Calculated properties

DFT-r2SCAN run on Mg3Au3Zn2 (Immm) finished: reflectance at a wavelength of 450 nm = 82 %, reflectance at a wavelength of 550 nm = 79 %, reflectance at a wavelength of 633 nm = 80 %, reflectance at a wavelength of 650 nm = 81 %
DFT-r2SCAN run on Mg2PdSn (Pmmn) finished: reflectance at a wavelength of 450 nm = 65 %, reflectance at a wavelength of 550 nm = 69 %, reflectance at a wavelength of 633 nm = 69 %, reflectance at a wavelength of 650 nm = 69 %